Calculated properties

Formula, Space group, System, Theory, Surface energy [J/m^2]
monoclinic Cd₂Sn₂Sb₃P, C2, "(001) slab, half a layer of Sb termination above Cd", r²SCAN+rVV10, 0.6
tetragonal Sr₂As, I4/mmm, "(001) slab, Sr termination above As", r²SCAN+rVV10, 0.7
tetragonal Hf₂Hg, I4/mmm, "(001) slab, half a layer of Hg termination above Hf", r2SCAN meta-GGA, 1.6
hexagonal CaAgSb, P6₃mc, "(101̄0) slab, half a layer of Ca termination above AgSb", r²SCAN+rVV10, 1.1
orthorhombic magnesium metavanadate (MgV₂O₆), Amm2, "(100) slab, half a layer of VO termination above 2 O", r2SCAN meta-GGA, 0.6
rhombohedral magnesium hafnate (MgHfO₃), R3̄, "(0001) slab, Mg termination above 3 O", r2SCAN meta-GGA, 1.1
triclinic AgCoF₆, P1̄, "(010) slab, F termination above F and F", r²SCAN+U+rVV10, 0.3
rhombohedral Ti₂Se₃, R3̄, "(0001) slab, half a layer of Ti termination above 3 Se", r2SCAN meta-GGA, 0.6
tetragonal Ce₂NiGa₁₀, I4/mmm, "(001) slab, half a layer of Ga termination above Ga and Ce", r2SCAN meta-GGA, 1.1
Na6Be8O11, P-1, "(10-1) surface, ending in Na over Na and O", r2SCAN meta-GGA, 0.6
rocksalt lead selenide, -, "(100) slab, PbSe termination above PbSe", r²SCAN+rVV10, 0.4
orthorhombic Sc₃Cu₄Ge₄, Immm, "(100) slab, Sc₃Cu₄Ge₄ termination above Sc₃Cu₄Ge₄", r2SCAN meta-GGA, 1.8
monoclinic Ge₅Se₆, C2/m, "(101̄) slab, Ge₅Se₆ termination above Ge₅Se₆", r2SCAN meta-GGA, 0.1
orthorhombic SrPb, Cmcm, "(001) slab, half a layer of SrPb termination above SrPb", r2SCAN meta-GGA, 0.6
orthorhombic MgNi₂Sn₂, Pmmn, "(100) slab, MgNi₂Sn₂ termination above MgNi₂Sn₂", r2SCAN meta-GGA, 1.1
Cr3GeN, P-421m, "(100) surface, ending in Cr over CrGeN", r2SCAN meta-GGA, 1.6
cubic AgCr₂Te₄, Fd3̄m, "(110) slab, half a layer of Cr termination above Te", r²SCAN+rVV10, 0.8
tetragonal Fe₂Al₃, I4/mmm, "(101) slab, half a layer of Al termination above Al and Fe", r2SCAN meta-GGA, 2.1
monoclinic Cu₂Nb₈O₂₁, C2/m, "(010) slab, half a layer of Cu termination above 6 O", r2SCAN meta-GGA, 0.8
orthorhombic BaGe₅, Imma, "(100) slab, BaGe₅ termination above BaGe₅", r2SCAN meta-GGA, 0.5
orthorhombic CaPtSi, Pnma, "(001) slab, Ca termination above Pt", r2SCAN meta-GGA, 1.3
monoclinic Ce₃Si₂S₈Br, C2/c, "(110) slab, half a layer of Br termination above Ce", r2SCAN meta-GGA, 0.4
monoclinic YIrO₄, P2₁/c, "(101̄) slab, 2 O termination above O", r2SCAN meta-GGA, 1.7
hexagonal K₆MnS₄, P6₃mc, "(101̄0) slab, K termination above 2 K", r²SCAN+rVV10, 0.3
trigonal ScRh₃Ga₂, P3̄m1, "(0001) slab, half a layer of Sc termination above Rh", r2SCAN meta-GGA, 1.8
triclinic SrRhF₆, P1̄, "(101̄) slab, F termination above F, F and SrRh", r2SCAN meta-GGA, 0.2
cubic In₃Al₅O₁₂, Ia3̄d, "(110) slab, half a layer of Al termination above O", r2SCAN meta-GGA, 2.0
ScIr3Si7, R-3c, "(10-11) surface, ending in half a plane of IrSi over Si, Si, IrSi and Sc", r2SCAN meta-GGA, 1.9
beta-BaV₂(P₂O₇)₂, -, "(010) slab, half a layer of Ba termination above O", r²SCAN+U, 0.7
RbY(SeO3)Cl2, P-1, "(010) surface, ending in O over Cl", r2SCAN meta-GGA, 0.3
monoclinic LiSrBO₃, P2₁/c, "(101̄) slab, LiO termination above O", r2SCAN meta-GGA, 0.5
tetragonal NdFe₄Al₈, I4/mmm, "(110) slab, half a layer of NdFe₂ termination above 2 Al", r2SCAN meta-GGA, 2.0